Calculated properties

DFT (PBEsol) run on In5AlAs2Sb4 [#156], using the Ga5AlAs2Sb4 cell parameters (remark: without LO-TO splitting) finished: maximum zone-center phonon frequency (no LO-TO splitting) = 368 cm^-1
DFT (r2SCAN) run on L12 HfIr3, applied [001]–[110] shear of +2.25% (remark: without LO-TO splitting) finished: maximum zone-center phonon frequency (no LO-TO splitting) = 179 cm^-1
PET-MAD-S 1.6 (machine-learned potential) run on InGa5As3Sb3 [#156], +0.8% biaxial strain parallel to (0001) (remark: without LO-TO splitting) finished: maximum zone-center phonon frequency (no LO-TO splitting) = 260 cm^-1
rVV10 run on MgPbSSe [P-6m2] (remark: without LO-TO splitting) finished: maximum zone-center phonon frequency (no LO-TO splitting) = 334 cm^-1
hybrid DFT (HSE06) run on LiHfPtIn [#216] (remark: without LO-TO splitting) finished: maximum zone-center phonon frequency (no LO-TO splitting) = 378 cm^-1
PET-OMAD-S (machine-learned potential) run on L12 titanium trialuminide, ε = +1% along [110], all other strain components zero (remark: without LO-TO splitting) finished: maximum zone-center phonon frequency (no LO-TO splitting) = 335 cm^-1
DFT (r2SCAN) run on Hf4CoPd [#123] (remark: without LO-TO splitting) finished: maximum zone-center phonon frequency (no LO-TO splitting) = 180 cm^-1
DFT (PBEsol) run on In2Ga2As3Sb [#156], uniaxially strained by -1.6% along [1-100] (remark: without LO-TO splitting) finished: maximum zone-center phonon frequency (no LO-TO splitting) = 246 cm^-1
DFT (PBEsol) run on TiGe [#123] (remark: without LO-TO splitting) finished: maximum zone-center phonon frequency (no LO-TO splitting) = 284 cm^-1
HSE12s run on La2NiP2 [#139], +3% biaxial strain parallel to (100) (remark: without LO-TO splitting) finished: maximum zone-center phonon frequency (no LO-TO splitting) = 351 cm^-1
HISS run on Y6AlGaN2 [#225] (remark: without LO-TO splitting) finished: maximum zone-center phonon frequency (no LO-TO splitting) = 450 cm^-1
hybrid DFT (HSE06) run on Li2AlRhO4 [#10] (remark: without LO-TO splitting) finished: maximum zone-center phonon frequency (no LO-TO splitting) = 648 cm^-1